Computed values

[r²SCAN+rVV10] polar orthorhombic (Pca21) Hf0.5Zr0.5O2 with Ga on 6.25% of the cation sites and compensating vacancies on 1.56% of the O sites, (001) film at -3% biaxial strain, one quasi-random Hf15Zr15Ga2O63 cell, uniform polarization reversal with the polar and spacer layers swapping roles: mean travel of the anions relative to the cations = 0.537 Å, effective charge of an anion over its travel = -2.07 e
[r²SCAN+rVV10] polar orthorhombic (Pca21) ZrO2 with Y on 6.25% of the cation sites and Nb on 6.25% of the cation sites, stress-free, one quasi-random Zr28Y2Nb2O64 cell, uniform polarization reversal with the polar and spacer layers swapping roles: mean travel of the anions relative to the cations = 0.572 Å, effective charge of an anion over its travel = -1.98 e
[r²SCAN+rVV10] polar Pca2₁ ZrO2 containing Ca on 6.25% of cation sites together with compensating O-site vacancies on 3.12% of O sites, stress-free, one quasi-random Zr30Ca2O62 cell, uniform polarization reversal with the polar and spacer layers swapping roles (remark: the polar phase is strongly distorted; includes an atom's hop to another site): mean travel of the anions relative to the cations = 0.417 Å, effective charge of an anion over its travel = -2.04 e
[r²SCAN+rVV10] polar Pca2₁ Hf0.5Zr0.5O2 containing Ni on 6.25% of cation sites together with compensating O-site vacancies on 3.12% of O sites, stress-free, one quasi-random Hf15Zr15Ni2O62 cell, uniform polarization reversal through the tetragonal structure (remark: the tetragonal structure is distorted): mean travel of the anions relative to the cations = 0.494 Å, effective charge of an anion over its travel = -1.97 e